Simulation summary

[r²SCAN+rVV10] Nb5WC3 in No. 156: density of states within about 0.4 eV of the Fermi level = 0.389 states/eV per atom